We ran r²SCAN+rVV10 on the band of the Hf-N stretch of NH2 bonded to Hf (one mode per cell) at the reacting site before the step N-HfCl2(NH2)* + NH3 → N-HfCl(NH2)2* + HCl (earlier: HfCl4 binds at N-H and loses Cl as HCl, then NH3 replaces the grafted group's Cl with NH2, releasing HCl) on β-Si₃N₄(0001) surface terminated with 6.0 NH₂ and 6.0 NH per nm² (cell area 1.5 nm²) (remark: less sure, as it couples to atoms that were held) and found that its fraction of the band's vibrational character from the assigned motion is 75 %.

When the band of the bend of CH bonded to two C and Hf (mixed with the C-C stretch of CH bonded to two C and Hf; the 3rd highest in wavenumber of 5 such; 2 modes per cell) at the reacting site after the step O-Hf(C5H5)(NMe2)(OH)* + H2O → O-Hf(C5H5)(OH)2* + HNMe2 (earlier: HfCp(NMe2)3 binds at O-H and loses NMe2 as HNMe2, then H2O replaces the grafted group's NMe2 with OH, releasing HNMe2) on OH-terminated α-cristobalite SiO₂(101) with 4.9 single Si-OH groups per nm² (cell area 1.6 nm²) is calculated with r²SCAN+rVV10 (remark: the product may have lower forms), the fraction of the band's vibrational character from the assigned motion is 59 %.

We ran r²SCAN+rVV10 on the band of the bend of OH bonded to Ga and In (the 2nd highest in wavenumber of 4 such; one mode per cell) at the reacting site before the step O-SiH2(NEt2)* + H2O → O-SiH2(OH)* + HNEt2 (earlier: SiH2(NEt2)2 binds at O-H and loses NEt2 as HNEt2) on amorphous InGaZnO4 with 6.9 OH per nm² (1.2 nm² cell) (remark: one small patch, and a learned potential made the glass) and found that its fraction of the band's vibrational character from the assigned motion is 79 %.

When the band of the skeletal bend at W bonded to five F and two O (mixed with the skeletal bend at Hf bonded to F and six O; one mode per cell) at the reacting site after the step O-H* + WF6 → O-WF5* + HF on hydroxylated m-HfO₂(1̄11) surface (OH coverage: 2.3 nm⁻² terminal, 2.3 nm⁻² bridging) (cell area 1.3 nm²) is calculated with r²SCAN+rVV10 (remark: other bonds also changed, which the equation doesn't show; the product may have lower forms; less sure, as it couples to atoms that were held), the fraction of the band's vibrational character from the assigned motion is 66 %.

We ran r²SCAN+rVV10 on the band of the up-and-down vibration of H bonded to three Mo (mixed with the in-plane vibration of H bonded to three Mo; one mode per cell) at the reacting site after the step SiH4 → SiH3* + H* on clean Mo(110) surface (cell area 1.1 nm²) (remark: the product may have lower forms) and found that its fraction of the band's vibrational character from the assigned motion is 63 %.